Simulation summary

N$_{2}$O on Ir(111) with 2.5 Me-amd nm⁻² preadsorbed (1.61 nm² cell, Me-amd: N,N'-dimethylacetamidinate) was studied in RPBE//rev-vdW-DF2 (remark: the same calculation in rev-vdW-DF2 missed its lab check on clean surfaces), where its surface binding energy of the adsorbate, E$_{b}$ (negative if bound) equals -0.05 eV.
Within r2SCAN+rVV10, the reaction N-H* + N-Ga(NH2)2* → (N)2Ga(NH2)* + NH3 (condensation; following N-H* + GaMe3 → N-GaMe2* + CH4 and then N-GaMe2* + NH3 → N-GaMe(NH2)* + CH4 and then N-GaMe(NH2)* + NH3 → N-Ga(NH2)2* + CH4; the grafted Ga is bonded to one N and one NH2 of the surface) on (0001) surface of β-Si$_{3}$N$_{4}$ covered with NH$_{2}$ (6.0 nm⁻²) and NH (6.0 nm⁻²) (1.50 nm² cell) is found to have a shift in the cell's dipole toward the vacuum after the step and purge of any gaseous product, referenced to the pre-step surface of -0.05 e Å.
Ruthenium atoms randomly occupying tungsten lattice sites in WC (space group P$\bar{6}$m2, no. 187) (2.9 per 100 lattice sites, or 6% of the W sites) was studied in r2SCAN on PBEsol geometries, where its density of states at the Fermi level equals 0.11 states/(eV atom).
Within r2SCAN+rVV10, a near-interface Ga dangling bond backed by three N, SiO$_{2}$ on the polar faces of GaN (0.7 Å into the GaN from interface 1, the Ga face, (0001), of GaN against SiO2, total charge 0, reaction: among the atoms of Ga-H + NH3, a step that breaks Ga-H and N-H and forms Ga-N and H-H) (remark: one path at one site in one model; not checked against measurements) is found to have an E$_{IS}$ − [E(neutral passivated site) + E(NH$_{3}$, gas)] of -1.84 eV and a final-state energy relative to the isolated neutral passivated site and gas-phase NH$_{3}$ of -0.63 eV.
The reaction O-Si(SiCl3)Cl2* + H2O2 → O-Si(SiCl3)Cl(OOH)* + HCl (co-reactant's ligand exchange; following O-H* + Si2Cl6 → O-Si(SiCl3)Cl2* + HCl; the grafted Si is bonded to one O of the surface; SiCl3 = trichlorosilyl) on (101) surface of α-cristobalite SiO$_{2}$ with 4.9 Q³ silanols per nm² (1.63 nm² cell) was studied in r2SCAN+rVV10, where its zero-point vibrational energy (ZPVE) correction to the barrier from the adsorbed state equals -0.04 eV, its zero-point energy correction to the transition-state energy relative to the separated reactants equals 0.03 eV, its vibrational zero-point contribution to the adsorption energy ΔE$_{ads}$ in the pre-reaction complex equals 0.08 eV and its zero-point energy correction to the reaction energy (separated reactants to separated products) equals -0.08 eV.
Rhodium impurity atoms dissolved in TaN (space group P$\bar{6}$m2, no. 187) (rich limits set by the pure elements or spontaneous vacancies, ignoring other compounds) was studied in optB86b-vdW on r2SCAN geometries (remark: not checked against measurements), where its activation energy for interstitial diffusion at equilibrium under Ta-rich conditions, referenced to the most stable site equals 9.56 eV and its activation energy for interstitial diffusion at equilibrium under N-rich conditions, referenced to the most stable site equals 12.23 eV.
gaseous Ti(MeCp)Br3 (name: tribromo(methylcyclopentadienyl)titanium) was studied in G0W0@ωB97X-D3(BJ)//ωB97X-D3(BJ) (remark: not checked against measurements), where its E$_{B}$ of occupied level 13 (numbered from the HOMO, degenerate levels grouped) equals 15.3 eV, its E$_{B}$ of occupied level 14 (numbered from the HOMO, degenerate levels grouped) equals 15.3 eV, its E$_{B}$ of occupied level 15 (numbered from the HOMO, degenerate levels grouped) equals 17.7 eV, its E$_{B}$ of occupied level 16 (numbered from the HOMO, degenerate levels grouped) equals 18.7 eV, its E$_{B}$ of occupied level 17 (numbered from the HOMO, degenerate levels grouped) equals 19.1 eV and its E$_{B}$ of occupied level 18 (numbered from the HOMO, degenerate levels grouped) equals 22.3 eV.
Within ωB97M(2) with measured sublimation enthalpies and rev-vdW-DF2's formation energy of the solid, the reaction Ti(N(CH3)2)4(g) + 2/3 Si3H8(g) → TiSi2(s) + 2 HN(CH3)2(g) + 2 CH3NCH2(g) + 8/3 H2(g) (remark: the same calculation in ωB97M-V missed its lab check) is found to have a ΔH$_{r}$ at 298 K of 1.34 eV.
Within DFT-r2SCAN, a $\mathrm{As_{Ge}}$ center in rutile GeO$_{2}$ (space group P4$_{2}$/mnm, no. 136) (net spin 1 μB at charge 0 and 0 μB at charge -1) (remark: one charge is never the lowest (negative U); one charge would lose its carrier to a band; such values missed their lab check) is found to have a reorganization energy in charge state 0, from the optimized geometry of charge state -1 of 1.01 eV, a Huang–Rhys factor in charge state 0, starting from the geometry of charge state -1 of 19, an effective vibrational quantum ħΩ at charge 0 along the generalized coordinate Q between charge states 0 and -1 of 43 meV, an effective vibrational quantum ħΩ at charge -1 along the generalized coordinate Q between charge states 0 and -1 of 56 meV and a full width at half maximum of the emission band at 0 K for hole capture at charge -1 of 0.64 eV.
An O atom (bonded to 1 In and 2 Ga at 1.85 to 2.06 Å) in amorphous In-Ga oxide (In:Ga = 1:2) (defect-free, quenched sample 5) was studied in r2SCAN with semicore states (remark: such values missed their lab check; a learned potential made the glass), where its C_Q (e²qQ/h) of ¹⁷O equals 6.76 MHz.
gaseous Pt(C2Me2)(CO)2 (name: (2-butyne)dicarbonylplatinum) was studied in PBE0-D3(BJ)//ωB97X-D3(BJ) (remark: not checked against measurements), where its vertical ionisation energy (VIE) equals 8.28 eV and its adiabatic ionization energy (AIE) equals 8.02 eV.
the reaction Rh(acac)(cod)* → Rh(acac)* + cod* on Rh(111) precovered with 23.5 B per nm² (1.57 nm² cell, acac: acetylacetonate, cod: 1,5-cyclooctadiene) was studied in r2SCAN+rVV10//rev-vdW-DF2 (remark: the same calculation in rev-vdW-DF2 missed its lab check on clean surfaces' barriers; the layer has a lower arrangement that the search missed; the barrier may be far too high, as the path may not begin at the reactant's lowest pose; the surface itself rearranges; the layer rearranges into a higher form than its reference, and a lower one may exist; the search may have missed a lower arrangement of the layer; the path may rise further; only an estimate, as no saddle converged; the slab's lower magnetic state isn't used), where its E$_{TS}$ relative to the gas-phase reactant equals -2.07 eV.
Within RPBE//r2SCAN+rVV10, the reaction NH2N(CH3)2(g) → NH2* + N(CH3)2* (dissociative adsorption; NH2 goes to the N rest atom and N(CH3)2 to the Al adatom) at an adatom and the nearest rest atom (bare Al and bare N) on clean AlN(000-1)-2×2 with Al adatoms (1.00 nm² cell) (remark: not checked against measurements) is found to have a binding energy before reaction (negative if bound) of -1.56 eV.
The band of the O-H stretch of OH bonded to Ti (one mode per cell) on hydroxylated anatase TiO$_{2}$(001), with 4.7 terminal OH per nm² (1.3 nm² cell) was studied in r2SCAN+rVV10 (remark: the real surface's full reconstruction is left out), where its mean bond distance of the stretching bonds equals 0.964 Å and its bond-parallel Cartesian force constant k$_{∥}$ between the two bonded atoms equals 49.1 eV/Å².
Within G0W0@r2SCAN + r2SCAN+rVV10 relaxation energies, a $\mathrm{Rh_{Ge}}$ center in ordered GeSe$_{0.75}$S$_{0.25}$ (space group P$\bar{1}$, no. 2) (an ordered alloy, on the 2i site with 1 S + 2 Se neighbours at a mean 2.53 Å) (remark: less sure for a partly filled d or f shell; a lower state may be missing; not converged with the cell's size; not checked against measurements) is found to have an ε(+/0) − E$_{v}$ of 0.50 eV and an ε(0/−) − E$_{v}$ of 0.83 eV.
Within LAK ΔSCF on r2SCAN geometries, a Ga atom (neighbours O at 1.82, 1.95 and 1.98 Å; H at 1.56 Å; nearest metal Zn at 3.08 Å; 1.56 Å from the defect) at an O vacancy holding one H (charge -1; as H on metal; the missing O was bonded to 3 Ga; nearest metals Ga at 1.7 Å, Ga at 2.0 Å, Ga at 2.2 Å, Ga at 3.0 Å and Zn at 3.3 Å) in InGaZnO$_{4}$ quenched into the amorphous state at 3 K ps⁻¹ (remark: not checked against measurements; a learned potential made the glass; metals trap two of the electrons, and in HSE06 such forms are almost never as stable as charge +1; without the cell's charged background, about 0.2 eV higher per unit of positive charge) is found to have a XPS chemical shift ΔE$_{b}$ of the Ga 2p level relative to its mean in the defect-free film of -0.36 eV.
Within rev-vdW-DF2//r2SCAN+rVV10, the reaction O-H* + InMe3 → O-InMe2* + CH4 (first ligand exchange) on GaAs(110) surface terminated by one OH per top-layer Ga and one H per top-layer As (1.35 nm² cell) (remark: r2SCAN+rVV10 missed its lab check on barriers) is found to have an activation barrier from the adsorbed state of 0.69 eV, an E$_{TS}$ − E(separated reactants) of -0.23 eV and an E$_{a}$,rev (from adsorbed products) of 1.52 eV.
Within DFT-HSE06, the $\mathrm{N_{O}}$–$\mathrm{Ca_{Y}}$ pair in cubic Y$_{2}$O$_{3}$ (space group Ia$\bar{3}$, no. 206) (charge -1, spin 1/2, on the Y site with 6 O at a mean 2.28 Å, about C1 symmetry, nucleus: O with 3 Y at 2.21 to 2.27 Å and 1 Ca at 2.38 Å, 3.05 Å from the atom with the most spin) is found to have a p-projected spin magnetization within the atom's PAW sphere of 0.013 electrons.
the ligand-exchange pathway from NbH$_{3}$F$_{2}$ + BH$_{3}$ to NbH$_{4}$F + BH$_{2}$F in the gas phase was studied in PW6B95-D3(BJ)//ωB97X-D3(BJ) (remark: not checked against measurements), where its ΔH of reaction at 298 K equals 76.8 kJ mol⁻¹.
Within DFT-r2SCAN, a Zn atom (bonded to 4 O; 2.52 Å from the defect) at interstitial H (charge +1; as a hydroxyl; nearest metals Zn at 2.5 Å, Ga at 2.7 Å, In at 2.8 Å, Zn at 3.0 Å and Zn at 3.1 Å) in amorphous InGaZnO_x (In/Ga/Zn molar ratio 1/3/6) (remark: such values missed their lab check; a learned potential made the glass) is found to have a ⁶⁷Zn C_Q of -22.7 MHz and a quadrupolar asymmetry of 0.67.
Within RPBE//rev-vdW-DF2, the reaction SiH3Cl* → SiH2Cl* + H* on Si-terminated PtSi(011) (axes b < a < c) precovered with 3.8 CH2CHCH2 per nm² (1.58 nm² cell) (remark: the reactant is unbound in this method, so this means little) is found to have an E$_{TS}$ − E$_{IS}$, with the adsorbed reactant as initial state of 0.78 eV.
Within DFT-r2SCAN, Si-site In complexed with H in the vicinity of the Si(001)–HfO$_{2}$ interface (3.0 Å into the Si from interface 1, the upper (001) face of Si against HfO2) (remark: one site in one model; its depth differs with its charge; this method missed its lab check) is found to have an O–H interatomic distance, q = 0 of 0.966 Å, a harmonic O-H stretch wavenumber, charge state 0 of 3722 cm^-1, an anharmonic ν(O-H), q = 0 of 3529 cm^-1, a harmonic O-D stretching-mode wavenumber in the 0 charge state of 2710 cm^-1 and an anharmonic O-D LVM wavenumber, q = 0 of 2607 cm^-1.
Within BEEF-vdW on rev-vdW-DF2 geometries, an ordered monolayer of the thiol C6HF5S (R-SH → RS* + H*, R = pentafluorophenyl, H* on a surface anion) on clean monoclinic HfO$_{2}$(001) (remark: not checked against measurements; the surface may rebuild to a lower form; a small difference, which magnifies errors; at one density or more, includes a rearrangement of the surface; at one density or more, the reference surface relaxed to a lower form) is found to have a differential reaction energy per molecule from 1.90 to 2.53 molecules/nm² (negative = favorable) of -1.2 eV.
Within DFT-HSE06, interstitial Ni in GeAsSe (space group Pnna) (remark: a lower state may be missing; less sure for a partly filled d or f shell; a charge may not be stable; this method missed its lab check) is found to have an ε(2+/+) − E$_{v}$ of 0.17 eV.
Within HSE06 on r2SCAN geometries, the 4H polytype of SiC (P6₃mc) with oxygen substituted for 6.25% of its carbon atoms (3.0×10²¹ dopants per cm³) (periodic array of neutral dopants, site beside 4 Si (hexagonal), at the undoped r2SCAN lattice, site symmetry m, no spin-orbit coupling) (remark: not checked against measurements; the structure may be peculiar to so small a cell; another form is close in energy, and other methods may prefer it) is found to have a ΔE$_{V}$ on doping (host-core aligned) of -0.197 eV, a spectral weight P$_{Km}$(k) of the valence band edge state of 82 % and an O share of the VB edge of 0.9 %.
A Zn atom (neighbours O at 1.91, 1.95 and 2.04 Å; H at 1.60 Å; nearest metal Zn at 2.69 Å; 1.6 Å from the defect) at interstitial H (charge -1; as H on metal; nearest metals Zn at 1.6 Å, Zn at 1.7 Å, Ga at 2.8 Å, Ga at 3.3 Å and Zn at 3.4 Å) in a-Ga-Zn-O (cation ratio Ga:Zn = 1:1) was studied in HSE06 on r2SCAN geometries (remark: such values missed their lab check; a learned potential made the glass; usually not the lowest form at this charge; includes a lasting rearrangement of the glass), where its ⁶⁷Zn C_Q equals 26.6 MHz and its quadrupolar asymmetry equals 0.08.
a zero-bias MIM junction of FE Hf$_{0.5}$Zr$_{0.5}$O$_{2}$(111) (Pca2_1) with Ru(0001) on both sides (6 cation planes thick, ordered alloy, hcp Ru strained to fit the film, abrupt single-domain model, polarization counted from cubic fluorite, with Nb in place of the metal of the electrode's first plane at its top interface) was studied in TASK on r2SCAN+rVV10 geometries (remark: not checked against measurements), where its change in mean electron barrier of both interfaces on polarization reversal (P$_{up}$ − P$_{down}$) equals 0.00 eV.
Within r2SCAN on HSE06 geometries, Be on Si's site next to Ti on Si's site in 4H-SiC (space group P63mc) (4H polytype, charge 0, spin 1, on the hexagonal site of Si and the quasi-cubic site of Si, about Cs symmetry, nucleus: Ti with 4 C at 1.99 to 2.06 Å, part of the defect, 4.33 Å from the atom with the most spin) (remark: transition-metal guests' couplings missed their lab check; much of the isotropic part may be the PAW potential's error; the orbital term is left out, and may be large; in a test radical the isotropic part was over 25% off the all-electron value) is found to have a ⁴⁷Ti isotropic hyperfine coupling constant of -4.73 MHz.
Within r2SCAN+rVV10, a top Cu atom (originally bonded to 3 Cl) carrying 2 PEt3 on CuCl(110) (1.60 nm² cell) (remark: the whole slab distorted, so it may not be the real surface) is found to have a Bader partial charge on the copper atom of 0.31 e, a Σq_Bader over the ligands of 0.43 e, an outward movement of the Cu atom of 2.68 Å, a length of the shortest bond between Cu and a surface atom of 2.39 Å and a CN of Cu to the surface (remaining bonds, excluding ligands) of 1.
Within PBEsol on rescaled r2SCAN geometries, the substitutional Cu-P pair (both on Mo sites) in Mo (space group Im$\bar{3}$m, no. 229) (108-site supercell) (remark: the same calculation in r2SCAN missed its lab check on indium's pairs in Cu and Ag) is found to have a binding energy (most stable structure identified, positive for attraction and negative for repulsion) of 0.157 eV.
Within ωB97M-V/SMD//B3LYP-D4, the aqueous cleavage of the Si-Br bond of Si(SiH3)3-Br (a cluster model of silicon after a halogen's etch) by HF2⁻ (2 further explicit waters, etchant at 1 mol/L, associative path) (remark: this method missed its lab check; rough, as its top isn't a saddle) is found to have a gas-phase electronic energy term in the Gibbs free energy barrier ΔG‡ at 25 °C of -64.8 kJ mol⁻¹, a continuum solvation contribution to ΔG‡ at 25 °C of 42.5 kJ mol⁻¹, a ZPE contribution to ΔG‡ at 25 °C of 3.7 kJ mol⁻¹, a thermal enthalpy component of the free energy barrier at 25 °C of 2.8 kJ mol⁻¹ and an entropy correction (-TΔS) to the Gibbs activation energy at 25 °C of 44.9 kJ mol⁻¹.
Within optB86b-vdW on r2SCAN geometries, a $\mathrm{Hf_{Ta}}$ center in TaC (space group Fm$\bar{3}$m, no. 225) (rich limits set by the pure elements or spontaneous vacancies, ignoring other compounds) (remark: not checked against measurements) is found to have a defect formation energy of dissolved Hf, Ta-rich chemical potentials, bulk Hf reference of -1.72 eV and a defect formation energy of dissolved Hf, C-rich chemical potentials, bulk Hf reference of -2.31 eV.